DFT results

With r2SCAN ΔSCF on r2SCAN+rVV10 geometries, we obtain for a Si atom (bonded to 2 N and 2 C) of intact adsorbed SiMe2(NMe2)2 on bare TiN (100) substrate (θ = 0.86 nm⁻²) (remark: not checked against measurements) an initial-state part of the Si 2p3/2 shift (relative to Si bonded to 2 N and 2 C in gaseous SiMe2(NMe2)2, after adding the adsorbate-free surface's work function) of 1.62 eV.